Computed values

r2SCAN+rVV10 predicts that the reaction Ru(C5H5)* + H2 → RuH* + CpH on amorphous Si3N4 with 4.3 NH2 and 4.3 NH per nm², carrying the product of N-H* + RuCp2 → N-Ru(C5H5)* + CpH (1.16 nm² surface unit cell) (remark: not checked against measurements; its edge-sharing tetrahedra may be unusually reactive; one patch of a glass that a learned potential made; the reference surface relaxed to a lower form; the slab has a lower form; the surface rearranged as it relaxed) has a reaction energy from the separated reactants to the separated products of 2.93 eV.
r2SCAN+rVV10//rev-vdW-DF2 predicts that MoOF3* → MoOF2* + F* on Mo(321) (remark: this method puts whole depositions too far uphill) has a ΔE_r (each adsorbed species calculated separately) of -0.75 eV.
RPBE//r2SCAN+rVV10 gives the reaction Ge2H6(g) + Cl* → GeH3* + GeH3Cl(g) (exchange with a surface group; the two bonds swap partners) at a surface Ge atom on Cl-covered Ge(111) (1.25 nm² cell) (remark: not checked against measurements) a reaction energy from separated reactants to separated products of -0.18 eV.
optB88-vdW//r2SCAN+rVV10 predicts that the reaction HCOOH → CHO2* + H* (by C-H scission) on bare (0001) face of ruthenium (1.01 nm² surface unit cell) (remark: not checked against measurements) has an annealed-surface reaction energy, separated reactants to adsorbed products of -1.38 eV.
rev-vdW-DF2 gives the surface reaction CHCHCH_ads → C2H2_ads + CH_ads at the Al/Co-terminated (110) surface of CoAl (remark: not checked against measurements) a ΔE_r (each adsorbed species calculated separately) of -0.81 eV.
ωB97M-V//r2SCAN+rVV10 gives the reaction CF3COOH → C2O2F3* + H* on amorphous Al2O3 with 7.2×10¹⁴ OH/cm² (1.11 nm² surface unit cell) (remark: not checked against measurements; one patch of a glass that a learned potential made; the slab has a lower form) an annealed-surface reaction energy, separated reactants to adsorbed products of -1.77 eV.
RPBE//rev-vdW-DF2 gives Si3H8* dissociation into SiH3SiH2SiH2* + H* on ScSi(010) (Sc/Si termination, c < a < b setting) (remark: not checked against measurements; the program warned about an electronic state) a ΔE_r (each adsorbed species calculated separately) of -0.54 eV.
r2SCAN+rVV10//rev-vdW-DF2 gives the reaction Ti(HN(CH3)2)(N(CH3)2)2(NH2)(Cp)* → Ti(N(CH3)2)2(NH2)(Cp)* + HN(CH3)2* on N/Ti-terminated TiN(100) (remark: this method puts whole depositions too far uphill) a ΔE_r (each adsorbed species calculated separately) of -1.53 eV.
r2SCAN+rVV10 gives the reaction butanal → C4H7O* + H* (by C-H scission) on bare (111) face of platinum (1.07 nm² surface unit cell) (remark: not checked against measurements; its electronic state is in doubt) a ΔE_rxn (separated reactants → adsorbed products) of -1.82 eV.
optB88-vdW//rev-vdW-DF2 predicts that the reaction CH2CH* → C2H2* + H* on Si-terminated tetragonal MoSi2(112) (remark: not checked against measurements) has a ΔE_r (each adsorbed species calculated separately) of -0.01 eV.
r2SCAN on r2SCAN+rVV10 geometries predicts that the reaction Si-CH3 + HCl → Si-Cl + CH4 of one molecule with one Si-CH3 bond in organosilicate glass (SiCOH) with one methyl group to three Si (modelled as Si30C10O55H30) (at one 1.83 Å bond picked as typical, with the attacked Si bonded to 3 O and 1 C, and the leaving C to 3 H and 1 Si at angles of 110°, 110° and 112° to the bond) (remark: the same calculation in r2SCAN+rVV10 missed its lab check on reaction energies; the glass is a bond-switching model) has a reaction energy (relative to the gas-phase molecule and pristine glass, by-product in the gas phase, negative if exothermic) of -0.99 eV.
rev-vdW-DF2 gives Ni(CH3C(O)CHC(CH2)O)* → Ni* + CH3C(O)CHC(CH2)O* on Ni/Si-terminated NiSi(111) (remark: this method puts whole depositions too far uphill) a ΔE_r (each adsorbed species calculated separately) of -0.59 eV.
r2SCAN+rVV10 predicts that the reaction HfCp2Cl2 → Hf(C5H5)2Cl* + Cl* (HfCp2Cl2 = dichlorobis(cyclopentadienyl)hafnium) on amorphous Ta2O5 with 4.7×10¹⁴ OH/cm² (1.27 nm² surface unit cell) (remark: not checked against measurements; one patch of a glass that a learned potential made; the slab has a lower form) has a ΔE_rxn (separated reactants → adsorbed products) of -1.37 eV.
RPBE//rev-vdW-DF2 gives the reaction cyclo[CH(O)CH2CH2CHCHCH2CH2CH]* + O* → cyclo[CCH2CH2CH(O)CHCH2CH2CH]* + OH* on Rh(111) (remark: not checked against measurements) a ΔE_r (each adsorbed species calculated separately) of 0.05 eV.
RPBE//rev-vdW-DF2 gives the reaction HfN* → Hf* + N* on Hf/N-terminated HfN(100) (remark: this method puts whole depositions too far uphill; the program warned about an electronic state) a ΔE_r (each adsorbed species calculated separately) of 3.06 eV.
r2SCAN+rVV10 predicts that the reaction Cl* + H* → HCl(g) (recombinative desorption) at the two atoms of one dimer (Si-Cl and Sn-H) on H/Si(001)-(2×1), H-covered everywhere but the reaction site (surface cell area 2.36 nm²) (remark: not checked against measurements) has an energy of reaction to the separated products of 2.33 eV, a reaction energy, final state = products on the surface before desorption of 2.00 eV and a desorption energy of the gas-phase product of 0.32 eV.
RPBE//rev-vdW-DF2 predicts that the reaction iPr-dad* → CH3CH(CH3)NCHCNCH(CH3)CH3* + H* on Si-terminated CoSi2(111) (iPr-dad: 1,4-diisopropyl-1,4-diazabutadiene) (remark: not checked against measurements) has a ΔE_r (each adsorbed species calculated separately) of -0.49 eV.
r2SCAN+rVV10 predicts that the etch step *Zr + *OH + HCl(g) + H2O(g) → *Zr-Cl + H2O(g) + H2O(g) (HCl turning OH into H2O, with H2O as the proton's relay) on hydroxylated monoclinic ZrO2(-111), with 4.5 bridging OH per nm² (1.33 nm² cell) (remark: not checked against measurements) has a reaction energy from the separated reactants to the separated products of -0.30 eV, an E_rxn at the best site found, isolated reactants to isolated products of -0.64 eV and an energy of the adsorbed product state with respect to the separated reactants of -2.72 eV.
RPBE//rev-vdW-DF2 predicts that CH3CHCH2* → CH3CHCH* + H* on Co(0001) (remark: not checked against measurements) has a ΔE_r (each adsorbed species calculated separately) of 0.04 eV.
rev-vdW-DF2 gives H atom transfer from adsorbed CH3C(CH3)NH to the Al-terminated Al3Ta(110) surface, leaving CH3C(CH3)N* (remark: not checked against measurements) a ΔE_r (each adsorbed species calculated separately) of -0.17 eV.
RPBE//r2SCAN+rVV10 gives the reaction H* + H* → H2(g) (recombinative desorption; both atoms leave one Si atom) with both atoms from the first of two neighbouring top atoms that aren't dimerised (SiH-H and SiH-H) on biaxially strained H-covered Si(001)-(2×1), ε = +3.0% (surface cell area 2.51 nm²) (remark: not checked against measurements) an energy of reaction to the separated products of 1.44 eV and a reaction energy, final state = products on the surface before desorption of 1.78 eV.
r2SCAN+rVV10 predicts that the reaction [C6H13S]* + Mo(CO)6 → [C6H13S]Mo(CO)5* + CO at a full inhibitor layer of hexanethiol (bound by HexSH → C6H13S* + ½ H2; 6.1 per nm²) on bare (110) face of tungsten (1.48 nm² surface unit cell) (remark: not checked against measurements; other bonds change too; the separated products may be too high) has a reaction energy from the separated reactants to the separated products of 1.12 eV.
HSE06-D3(BJ)//r2SCAN+rVV10 predicts that the reaction [CH3O3S]* + HfCp(NMe2)3 → NMe2* + [CH3O3S]Hf(C5H5)(NMe2)2 (HfCp(NMe2)3 = (cyclopentadienyl)tris(dimethylamido)hafnium) at a full inhibitor layer of methanesulfonic acid (bound by MeSO3H + OH* → CH3SO3* + H2O; 3.4 per nm²) on amorphous SiO2 with 4.1×10¹⁴ OH/cm² (1.45 nm² surface unit cell) (remark: not checked against measurements; one patch of a glass that a learned potential made; the slab has a lower form) has a ΔE_rxn (separated reactants → adsorbed products) of -1.45 eV and a reaction energy from the separated reactants to the separated products of -0.45 eV.
RPBE//rev-vdW-DF2 gives the reaction H2O* + O* → 2 OH* on Si-terminated IrSi(011) (axes b < a < c) (remark: not checked against measurements) a ΔE_r (each adsorbed species calculated separately) of -2.08 eV.
r2SCAN+rVV10//rev-vdW-DF2 gives the reaction Ni(tmeda)Cl* + Al(CH3)2Cl2* → Ni(tmeda)(CH3)Cl* + Al(CH3)Cl2* on Al/Ni-terminated NiAl(110) (tmeda: tetramethylethylenediamine) (remark: this method puts whole depositions too far uphill; a bond is so stretched that an adsorbate may be little more than its pieces) a ΔE_r (each adsorbed species calculated separately) of 0.28 eV.
optB88-vdW//rev-vdW-DF2 gives the reaction C2* → 2 C* on Si-terminated ZrSi2(021) (axes c < a < b) (remark: not checked against measurements) a ΔE_r (each adsorbed species calculated separately) of -0.55 eV.
RPBE//r2SCAN+rVV10 predicts that the reaction SbH3(g) → SbH2* + H* (dissociative adsorption; SbH2 goes to the Ge atom and H to the Si atom) at neighbouring atoms of two dimers in one row (bare Si and bare Ge) on clean Si(001)-(2×1) surface (surface cell area 2.36 nm²) (remark: not checked against measurements) has an energy change on going from the separated reactants to the product of -1.32 eV.
RPBE//r2SCAN+rVV10 predicts that the reaction C (second layer) + Si (top layer) → C (top layer) + Si (second layer) (direct exchange between the top two layers; the two bonded atoms swap places directly, with no adatom or vacancy to help) on biaxially strained H-covered Si(001)-(2×1), ε = −3.0% (surface cell area 2.22 nm²) (remark: not checked against measurements) has a reaction energy (negative = exothermic) of -0.22 eV.
r2SCAN+rVV10//rev-vdW-DF2 gives the reaction Ti(N(CH3)2)2Cl2* → Ti(CH3NCH2)(N(CH3)2)Cl2* + H* on Si-terminated C54-TiSi2(111) (remark: this method puts whole depositions too far uphill) a ΔE_r (each adsorbed species calculated separately) of 0.54 eV.
r2SCAN+rVV10//rev-vdW-DF2 predicts that the reaction CH3NC(CH3)NCH2* → CH3CNCH3* + CH2N* on Al-terminated θ-CuAl2(001) (remark: not checked against measurements) has a ΔE_r (each adsorbed species calculated separately) of 0.08 eV.
ωB97M-V//r2SCAN+rVV10 gives the reaction Hf(NEtMe)4 → HfC12H32N4(H)* (in which the surface's O-H bond parts, with what it took from the surface in brackets; Hf(NEtMe)4 = tetrakis(ethylmethylamido)hafnium) at a full inhibitor layer of aniline (bound by aniline + OH* → C6H6N* + H2O; 4.2 per nm²) on amorphous HfO2 with 6.7×10¹⁴ OH/cm² (1.19 nm² surface unit cell) (remark: not checked against measurements; a product has no bond to the surface, and might desorb; a surface atom is drawn up, over an unknown barrier; one patch of a glass that a learned potential made) a ΔE_rxn (separated reactants → adsorbed products) of 1.00 eV.
rev-vdW-DF2 predicts that the reaction CH3Cl* → CH3* + Cl* on Si-terminated NiSi2(111) (remark: not checked against measurements) has a ΔE_r (each adsorbed species calculated separately) of -2.13 eV.